Simulation summary

Task: estimate the r2SCAN+SOC result for monoclinic Ti3HfSi3Ge in Pm, no. 6 (remark: doubtful: it includes the strain energy of another functional's geometry).
Answer: E_form -0.75 eV per atom

Task: estimate the PBEsol result for monoclinic Al3In2Sc3N8 in C2/m, no. 12 (ordered C2/m structure with 67% unlike-atom pairs).
Answer: E_form -1.12 eV per atom

Q: What does r²SCAN give for ZrTi3Si8 in Pmm2 (remark: doubtful: it includes the strain energy of another functional's geometry)?
A: The E_form is -0.56 eV per atom.

Q: What does LDA give for orthorhombic NiCoGeSi in Pmmm, no. 47 (remark: doubtful: it includes the strain energy of another functional's geometry)?
A: The E_form is -0.27 eV per atom.

Q: What does PET-OMat-S (machine-learned potential) give for hexagonal NbTaC2 in P-6m2, no. 187?
A: The E_form is -0.41 eV per atom.

Task: estimate the PET-OMat-S (machine-learned potential) result for tetragonal Ni9Pt2Co in P4/mmm, no. 123.
Answer: E_form -0.04 eV per atom

Q: What does LDA give for cubic In4SbP3 in P-43m, no. 215?
A: The E_form is -0.14 eV per atom.

Q: What does r2SCAN+D3(BJ) give for monoclinic Ga2AlTl3S3Se3 in Cm, no. 8?
A: The E_form is -0.50 eV per atom.